rev-vdW-DF2 run on the reaction Mo(NH3)P(PF3)3* → Mo(NH3)(PF3)3* + P* on Mo/N-terminated β-Mo2N(001) (remark: the barrier may be too low, as DFT didn't follow the whole path) finished: d_TS(Mo-P), breaking bond = 3.59 Å, TS imaginary mode frequency with a frozen slab (absolute value) = 19 cm-1, q_ads(TS), net Bader charge = -1.25 e, E_ZPE(TS) − E_ZPE(IS) = -0.02 eV